r2SCAN+rVV10 gives the reaction [C4H10O3Si]H* + HfCp(NMe2)3 → [C4H10O3Si]Hf(C5H5)(NMe2)2* + HNMe2 (HfCp(NMe2)3 = (cyclopentadienyl)tris(dimethylamido)hafnium) at a full inhibitor layer of butyltrihydroxysilane (bound by Si(nBu)(OH)3 → SiC4H11O3* + ½ H2; 5.1 per nm²), less one molecule per cell, on bare Ru(0001) surface (in-plane cell area 1.57 nm²) (remark: not checked against measurements; a product has no bond to the surface, and might desorb; the reference layer relaxed to a lower form) a reaction energy (from the separated reactants to the adsorbed products) of 0.18 eV.